When the Ag-Au-Sn compound Ag2Au6Sn in Imm2 is calculated with HSE12s, the calculated VBM–CBM gap is 0.00 eV.
We ran r2SCAN on the (110) surface of VW2Cr3 in P4/mmm (4.2 Å film) and found that its calculated VBM–CBM gap is 0.00 eV.
We ran HSE12 on In3Ga2Te5 (indium gallium telluride) in I4/mmm and found that its calculated VBM–CBM gap is 0.00 eV.
We ran r2SCAN+SOC on Mg3HfTi2N6 (magnesium hafnium titanium nitride) in C2/m and found that its calculated VBM–CBM gap is 0.86 eV.
We ran N12-SX on a (100)-oriented Cs2CdAsH surface in P2_1/m (7.2 Å thin film) and found that its calculated VBM–CBM gap is 1.28 eV.
We ran SCAN0 on Be2GeSiAs4 in I-4 and found that its calculated VBM–CBM gap is 2.04 eV.
We ran HSE06 on Ba2Si3O8 in P21/c and found that its calculated VBM–CBM gap is 6.30 eV.
When the (11-20) surface plane of BaTlAs (barium thallium arsenide) in P3m1 (11.5 Å thin film) is calculated with LDA, the calculated VBM–CBM gap is 0.50 eV.
We ran PBEsol+DMFT on CrAlF6 in R-3 and found that its calculated VBM–CBM gap is 4.96 eV.
When the (11-20) surface plane of Ba-Ni-Sn compound BaNiSn2 in R-3m (4.3 Å thin film) is calculated with HSE06, the calculated VBM–CBM gap is 0.00 eV.
We ran DD-r2SCANH on H3CdSeBr3 in P1 and found that its calculated VBM–CBM gap is 4.73 eV.
When Fr4K2ICl5 in P-3m1 is calculated with HSE06, the calculated VBM–CBM gap is 4.41 eV.
When Hf2Zr2S7Se in Cm is calculated with HSE12, the calculated VBM–CBM gap is 1.86 eV.
When NbW2Mo in Fm-3m is calculated with PBEsol, the calculated VBM–CBM gap is 0.00 eV.
When the (001) surface plane of Ca-La-Zn compound CaLa2Zn in Immm (18.4 Å thin film) is calculated with HSEsol+SOC, the calculated VBM–CBM gap is 0.00 eV.
When the (10-11) surface plane of Pd-Au-Bi compound Pd2AuBi4 in R-3m (3.9 Å thin film) is calculated with mBEEF, the calculated VBM–CBM gap is 0.00 eV.
We ran rev-vdW-DF2 on InGaAl4Se6 (indium gallium aluminum selenide) in Cm and found that its calculated VBM–CBM gap is 1.38 eV.
When the (110) surface plane of Ag-Al compound Ag5Al2 in I4/mmm (6.5 Å thin film) is calculated with HSE06, the calculated VBM–CBM gap is 0.00 eV.
When a (001) slab of Se (ca. 11 Å thick, outermost selenium exchanged for tellurium) is calculated with r2SCAN+D3(BJ), the calculated VBM–CBM gap is 0.00 eV.
When a (100)-oriented GaAl4PSb4 surface in Imm2 (8.5 Å thin film) is calculated with HISS, the calculated VBM–CBM gap is 1.69 eV.
We ran r2SCAN+D3(BJ) on Ba2Mg6In in C2/m and found that its calculated VBM–CBM gap is 0.00 eV.
When GaAlN2 (gallium aluminum nitride) in Cm is calculated with r2SCAN, the calculated VBM–CBM gap is 3.47 eV.
When the (10-10) surface plane of Y6MnAs2 (yttrium manganese arsenide) in P-62m (20.2 Å thin film) is calculated with r2SCAN, the calculated VBM–CBM gap is 0.00 eV.
When LaPdNiGe2 (lanthanum palladium nickel germanide) in P4/nmm is calculated with HSE06, the calculated VBM–CBM gap is 0.00 eV.